Computed values

Hf₂V₃Rh (space group #166), -1% equibiaxial strain in (0001) / DFT (PBEsol) / V/N: 16 A^3/atom
La₂NiPtGa₄Al₈ (space group #139) / AM05 (remark: doubtful: it includes the strain energy of another functional's geometry) / formation enthalpy: -0.6 eV per atom